Calculated properties

Formula	Symmetry	Case	Method	Remark	Transverse orbital magnetoresistance Δρ/ρ at Bλ = 100 T nm (averaged over three axes) [%]	Transverse orbital magnetoresistance Δρ/ρ at Bλ = 1000 T nm (averaged over three axes) [%]	Three-axis-averaged longitudinal orbital magnetoresistance at Bλ = 100 T·nm [%]	Three-axis-averaged longitudinal orbital magnetoresistance at Bλ = 1000 T·nm [%]
Mg₃Au	P3̄c1	r2SCAN-optimized geometry	r²SCAN + Boltzmann transport with a constant mean free path	not checked against measurements	8.7	110	4.8	40